Crystal	System	Theory	Remark	Energy gained by binding 3 separate interstitial H atoms from 5.5 Å into a-InGa3Zn2O8 (positive if bound), E_F at the top of the a-InGa3Zn2O8 valence band [eV]
Ga vacancy with 3 added H near the amorphous Al2O3/amorphous InGa3Zn2O8 interface	2.2 Å into the a-InGa3Zn2O8 from interface 1	r²SCAN	one site in one model; includes a wider rearrangement of the stack; not checked against measurements	-0.71